DFT results

crystal; space group; system; functional; D(E) averaged from about 0.4 eV below to about 0.4 eV above EF [states/eV per atom]
LaThRu6B4; P6/mmm; -2% biaxial strain in the (10-10) plane; DFT-LDA; 0.715